DFT results

Within rev-vdW-DF2//r2SCAN+rVV10, the reaction Zr* + 4 F* + 3 iPrOH(g) → Zr vacancy + ZrF(OiPr)3(g) + 3 HF(g) at a top Zr atom (originally bonded to 6 F) on β-ZrF4(100) (1.54 nm² cell) (remark: r2SCAN+rVV10 missed its lab check on which materials etch) is found to have an overall reaction energy per atom removed of 3.73 eV.

The reaction O-H* + Ru(EtCp)2 → O-Ru(EtCp)* + EtCpH (Ru(EtCp)2 = bis(ethylcyclopentadienyl)ruthenium) at a full inhibitor layer of ethanol (bound by EtOH + OH* → C2H5O* + H2O; 5.4 per nm²), less one molecule per cell, on amorphous Al2O3 with 7.2 OH per nm² (1.11 nm² cell, gas at 10 Pa) was studied in transition-state theory on ωB97M-V//r2SCAN+rVV10 (remark: not checked against measurements; no saddle was found; one patch of a glass that a learned potential made; the products lie above the transition state; the slab has a lower form; with estimated vibrations), where its log10 of the probability of reaction per gas-surface collision at 250 °C equals -22.8.

the Ge–Cd pair (neutral atoms, isolated) (lowest electronic state found, head-on collision, by centre-of-mass energy) was studied in scalar-relativistic CCSD(T) (remark: not checked against measurements), where its r_min(E = 3 eV) equals 1.874 Å, its r_min(E = 10 eV) equals 1.635 Å, its r_min(E = 30 eV) equals 1.386 Å, its r_min(E = 100 eV) equals 1.119 Å and its r_min(E = 300 eV) equals 0.886 Å.

Within HSE06-D3(BJ)//r2SCAN+rVV10, the reaction Ni(CH3CN)* + 2 Cl* → Ni vacancy + NiCl2(CH3CN)(g) at a top Ni atom (originally bonded to 5 Cl) on NiCl2(10-14) (1.44 nm² cell) (remark: not checked against measurements) is found to have a desorption energy of the volatile etch product of 3.15 eV.

gaseous TaH (name: tantalum monohydride) was studied in B2GP-PLYP-D3(BJ)//ωB97X-D3(BJ) (remark: a ground state's spin is unsure), where its electronic energy of the S = 2 state relative to the S = 1 state equals 0.15 eV.

Within ωB97M-V//ωB97X-D3(BJ), gaseous Ga(CF3) (name: (trifluoromethyl)gallium) is found to have a positive-ion energy change on relaxing from the neutral's geometry of -0.68 eV and an E(anion//anion) − E(anion//neutral) of -0.08 eV.

gaseous SbHF2 (name: difluorohydridoantimony) was studied in binary-encounter-Bethe (BEB) theory on Hartree-Fock orbitals with an ωB97M-V threshold (remark: not checked against measurements), where its 100 eV total electron ionisation (EI) cross-section equals 5.75 Å², its 200 eV total electron ionisation (EI) cross-section equals 4.90 Å², its 500 eV total electron ionisation (EI) cross-section equals 3.07 Å² and its 1000 eV total electron ionisation (EI) cross-section equals 1.91 Å².

Within r2SCAN, the point defect O_Sb in aluminium antimonide (charge -1, O relaxed off the site) is found to have a distance r(O–Al) to the 2 nearest Al atoms adjacent to O or to its site before relaxation of 1.87 Å, a spring constant for stretching between oxygen and each of the 2 closest aluminum atoms adjacent to it or to its initial position of 6.7 eV/Å², a 3rd shortest O–Al distance, counting neighbors of O and of its unrelaxed position of 1.95 Å, a radial force constant for the 3rd shortest O–Al contact (counting Al atoms neighbouring O or its unrelaxed site) of 3.0 eV/Å², a 4th shortest O···Al contact distance among Al atoms adjacent to O or to its initial position of 3.33 Å and a radial force constant for the 4th shortest O–Al contact (counting Al atoms neighbouring O or its unrelaxed site) of 0.4 eV/Å².